Calculated properties

[PET-OMat-S (machine-learned potential)] InZr4Hf (P2/m, monoclinic): compression modulus = 90 GPa
[PBEsol] BiIn3Se (P2_1/m, monoclinic): compression modulus = 25 GPa
[SevenNet-l3i5 (machine-learned potential)] Ti3GeC (Cmcm, orthorhombic): compression modulus = 151 GPa
[r2SCAN] Sb2Te2SeS (P-1, triclinic) (remark: doubtful: this method may have relaxed the cell to another structure than the given one): compression modulus = 11 GPa
[MACE-MPA-0 (machine-learned potential)] Sn8Pd5Ni (P1, triclinic): compression modulus = 87 GPa
[MACE-MPA-0 (machine-learned potential)] NiCo4Rh2Ir (I4/mmm, tetragonal): compression modulus = 234 GPa
[PBEsol] SnMgCs2Te4 (I-42m, tetragonal): compression modulus = 17 GPa
[MACE-MPA-0 (machine-learned potential)] CoNbGe (P6_3mc, hexagonal): compression modulus = 208 GPa